With transition-state theory on HSE06-D3(BJ)//r²SCAN+rVV10, we obtain for Mo(CO)6 adsorbed on a full inhibitor layer of methanesulfonic acid (bound by MeSO3H + OH* → CH3SO3* + H2O; 3.4 per nm²) on amorphous SiO2 with 4.1×10¹⁴ OH/cm² (A = 1.45 nm², P = 10 Pa) (remark: not checked against measurements; one patch of a glass that a learned potential made; the slab has a lower form; with estimated vibrations) a base-10 logarithm of the equilibrium fractional coverage of the intact adsorbate at 250 °C, without reactions of -6.9.